First-principles data

According to rev-vdW-DF2, one nickel atom incorporated on the molybdenum sublattice of Mo3Si at 1.5 Å below the silicon-terminated (110) face has a height h of Ni above the top atoms of the bare surface of -1.67 Å, a Ni offset from the lattice site of 0.13 Å, a r(Ni–nearest Mo) of 2.47 Å, a r(Ni–nearest Si) of 2.57 Å, a q_Bader(Ni) of -0.27 e and a maximum atomic displacement d_max in the host of 0.10 Å.

According to rev-vdW-DF2, Ni-substituted tetragonal WSi2(112) (Si-terminated, one Si → Ni, site depth 0.5 Å) has a height h of Ni above the top atoms of the bare surface of -0.38 Å, a Ni offset from the lattice site of 0.14 Å, a r(Ni–nearest Si) of 2.25 Å, a r(Ni–nearest W) of 2.70 Å, a q_Bader(Ni) of -0.43 e and a maximum atomic displacement d_max in the host of 0.48 Å.

At the rev-vdW-DF2 level, the Ni_Al defect 2.1 Å beneath the Al/Co-terminated (110) surface of CoAl (remark: magnetic, but relaxed without spin) shows a height h of Ni above the top atoms of the bare surface of -2.14 Å, a Ni offset from the lattice site of 0.02 Å, a r(Ni–nearest Co) of 2.36 Å, a r(Ni–nearest Al) of 2.78 Å, a q_Bader(Ni) of -0.20 e and a maximum atomic displacement d_max in the host of 0.05 Å.

At the rev-vdW-DF2 level, Ni in place of one W atom 4.6 Å below the W(100) surface shows a height h of Ni above the top atoms of the bare surface of -4.70 Å, a Ni offset from the lattice site of 0.06 Å, a r(Ni–nearest W) of 2.69 Å, a q_Bader(Ni) of -0.32 e and a maximum atomic displacement d_max in the host of 0.08 Å.

According to rev-vdW-DF2, one nickel atom incorporated on the iridium sublattice of IrSi at 0.6 Å below the silicon-terminated (011) face (cell edges b₀ < a₀ < c₀) has a height h of Ni above the top atoms of the bare surface of -0.70 Å, a Ni offset from the lattice site of 0.12 Å, a r(Ni–nearest Si) of 2.31 Å, a r(Ni–nearest Ir) of 2.71 Å, a q_Bader(Ni) of -0.26 e and a maximum atomic displacement d_max in the host of 0.11 Å.

According to rev-vdW-DF2, the θ-CuAl2(001) slab with one Ni atom substituted at the Cu site 3.5 Å below its Al-terminated surface has a height h of Ni above the top atoms of the bare surface of -3.47 Å, a Ni offset from the lattice site of 0.01 Å, a r(Ni–nearest Cu) of 2.44 Å, a r(Ni–nearest Al) of 2.50 Å, a q_Bader(Ni) of -2.39 e and a maximum atomic displacement d_max in the host of 0.06 Å.

According to rev-vdW-DF2, Ni substituting for one Al atom at a depth of 2.4 Å in Al(111) has a height h of Ni above the top atoms of the bare surface of -2.47 Å, a Ni offset from the lattice site of 0.08 Å, a r(Ni–nearest Al) of 2.69 Å, a q_Bader(Ni) of -0.96 e and a maximum atomic displacement d_max in the host of 0.10 Å.

According to rev-vdW-DF2, the Al-terminated Al3Ta(110) surface with one Al atom at 5.3 Å depth replaced by Ni has a height h of Ni above the top atoms of the bare surface of -5.39 Å, a Ni offset from the lattice site of 0.05 Å, a r(Ni–nearest Al) of 2.58 Å, a r(Ni–nearest Ta) of 2.88 Å, a q_Bader(Ni) of -1.09 e and a maximum atomic displacement d_max in the host of 0.17 Å.

At the rev-vdW-DF2 level, Ni in place of one Ru atom 0.7 Å below the Ru(10-10) surface shows a height h of Ni above the top atoms of the bare surface of -0.72 Å, a Ni offset from the lattice site of 0.03 Å, a r(Ni–nearest Ru) of 2.60 Å, a q_Bader(Ni) of -0.03 e and a maximum atomic displacement d_max in the host of 0.03 Å.

At the rev-vdW-DF2 level, one nickel atom incorporated on the silicon sublattice of ScSi at 5.4 Å below the scandium-terminated (010) face (axes c < a < b) (remark: run without spin, though it may be magnetic) shows a height h of Ni above the top atoms of the bare surface of -5.46 Å, a Ni offset from the lattice site of 0.07 Å, a r(Ni–nearest Si) of 2.34 Å, a r(Ni–nearest Sc) of 2.71 Å, a q_Bader(Ni) of -1.51 e and a maximum atomic displacement d_max in the host of 0.10 Å.

At the rev-vdW-DF2 level, Ni substituting for one Cu atom at a depth of 4.1 Å in Cu(111) shows a height h of Ni above the top atoms of the bare surface of -4.15 Å, a Ni offset from the lattice site of 0.00 Å, a r(Ni–nearest Cu) of 2.54 Å, a q_Bader(Ni) of -0.08 e and a maximum atomic displacement d_max in the host of 0.02 Å.

According to rev-vdW-DF2, Ni substituting for one Mo atom at a depth of 4.4 Å in Mo(110) has a height h of Ni above the top atoms of the bare surface of -4.44 Å, a Ni offset from the lattice site of 0.07 Å, a r(Ni–nearest Mo) of 2.69 Å, a q_Bader(Ni) of -0.41 e and a maximum atomic displacement d_max in the host of 0.08 Å.

At the rev-vdW-DF2 level, substitutional Ni at a lattice site 1.9 Å below the ferromagnetic Co(0001) surface shows a height h of Ni above the top atoms of the bare surface of -1.96 Å, a Ni offset from the lattice site of 0.02 Å, a r(Ni–nearest Co) of 2.43 Å, a q_Bader(Ni) of -0.11 e, a change in the slab's magnetic moment of -0.8 μB and a maximum atomic displacement d_max in the host of 0.01 Å.

According to rev-vdW-DF2, the (110) face of tantalum with one nickel atom incorporated substitutionally in its first atomic layer has a height h of Ni above the top atoms of the bare surface of -0.26 Å, a Ni offset from the lattice site of 0.26 Å, a r(Ni–nearest Ta) of 2.56 Å, a q_Bader(Ni) of -0.77 e and a maximum atomic displacement d_max in the host of 0.06 Å.

According to rev-vdW-DF2, Ni in place of one Si atom 0.5 Å below the Si-terminated tetragonal MoSi2(112) surface (remark: metastable, as a structure with a displaced host atom lies lower) has a height h of Ni above the top atoms of the bare surface of -0.30 Å, a Ni offset from the lattice site of 0.17 Å, a r(Ni–nearest Si) of 2.24 Å, a r(Ni–nearest Mo) of 2.71 Å, a q_Bader(Ni) of -0.43 e and a maximum atomic displacement d_max in the host of 0.62 Å.

At the rev-vdW-DF2 level, Ni in place of one Si atom 0.6 Å below the Ni-terminated δ-Ni2Si(100) surface (cell edges b₀ < a₀ < c₀) shows a height h of Ni above the top atoms of the bare surface of -1.19 Å, a Ni offset from the lattice site of 0.59 Å, a distance d(Ni–Ni) to the nearest Ni of 2.32 Å, a q_Bader(Ni) of -0.06 e and a maximum atomic displacement d_max in the host of 0.16 Å.

According to rev-vdW-DF2, Ni substituting for one Si atom in the outermost atomic layer of Si-terminated PtSi(011) (lattice parameters b < a < c, Ni moves off the lattice site on relaxation) has a height h of Ni above the top atoms of the bare surface of -1.93 Å, a Ni offset from the lattice site of 1.93 Å, a r(Ni–nearest Si) of 2.19 Å, a r(Ni–nearest Pt) of 2.53 Å, a q_Bader(Ni) of -0.32 e and a maximum atomic displacement d_max in the host of 0.91 Å.

According to rev-vdW-DF2, Ni substituting for one Si atom at a depth of 0.6 Å in Co/Si-terminated CoSi(100) has a height h of Ni above the top atoms of the bare surface of -0.74 Å, a Ni offset from the lattice site of 0.10 Å, a r(Ni–nearest Co) of 2.36 Å, a r(Ni–nearest Si) of 2.54 Å, a q_Bader(Ni) of -0.06 e and a maximum atomic displacement d_max in the host of 0.12 Å.

At the rev-vdW-DF2 level, a single Ni-for-Rh substitution 3.3 Å deep in Si-terminated RhSi(011) (MnP prototype) (cell edges b₀ < a₀ < c₀) shows a height h of Ni above the top atoms of the bare surface of -3.31 Å, a Ni offset from the lattice site of 0.05 Å, a r(Ni–nearest Si) of 2.35 Å, a r(Ni–nearest Rh) of 2.79 Å, a q_Bader(Ni) of -0.25 e and a maximum atomic displacement d_max in the host of 0.09 Å.

At the rev-vdW-DF2 level, the Si-terminated C54 TiSi2(111) slab with Ni substituted at one Si site 3.1 Å below the surface (shortest axis a, longest axis c) (remark: the clean surface is partly reconstructed; run without spin, though it may be magnetic) shows a height h of Ni above the top atoms of the bare surface of -3.15 Å, a Ni offset from the lattice site of 0.05 Å, a r(Ni–nearest Si) of 2.40 Å, a r(Ni–nearest Ti) of 2.63 Å, a q_Bader(Ni) of -0.57 e and a maximum atomic displacement d_max in the host of 0.41 Å.

According to rev-vdW-DF2, Ni substituting for one Ir atom at a depth of 4.4 Å in Al/Ir-terminated IrAl(110) has a height h of Ni above the top atoms of the bare surface of -4.43 Å, a Ni offset from the lattice site of 0.01 Å, a r(Ni–nearest Al) of 2.56 Å, a r(Ni–nearest Ir) of 2.96 Å, a q_Bader(Ni) of -0.82 e and a maximum atomic displacement d_max in the host of 0.05 Å.